Computed values

| formula | space group | system | functional | computed energy gap [eV] | experiment |
|---|---|---|---|---|---|
| TaIr5 | No. 65 | (001) in-plane biaxial strain of +0.75% | LDA (VWN) | 0.0 | - |
| BiO2 | C2/c | - | r²SCAN+rVV10 | 1.6 | optical gap = 2.0 eV (monoclinic, powder, UV-Vis diffuse reflectance) |
| AgGa2Ge | No. 123 | at the lattice parameters of MgGa2Ge | HSE06 hybrid DFT | 0.0 | - |
| Pd3Pt3Ag2 | P2/m | - | HSE06 hybrid DFT | 0.0 | - |
| InNbO4 (indium niobate) | No. 216 | - | DFT (PBEsol) | 4.4 | - |
| CdI2-type silicon disulfide | - | - | DFT-LDA | 1.2 | - |
| AgPtCu | No. 129 | - | HSE06 hybrid DFT | 0.0 | - |
| Na2TiSe3 | Imm2 | on the lattice of Ag2TiSe3 | HSE06 hybrid DFT | 2.5 | - |